Calculated properties

compound & space group & case & functional & calculated band gap [eV] \\
\hline
CdCuGe2As4 & I-4 & +2.4% (001) biaxial strain, out-of-plane dimension fixed & r²SCAN & 0.0 \\
Hg3MgS2Se2 & R-3m & - & r²SCAN & 0.0 \\
Co7Li4O16 & P21 & - & HSE06 & 1.9 \\
Al3Fe5 & Cmmm & +0.75% strain applied along the [001] axis & HISS & 0.0 \\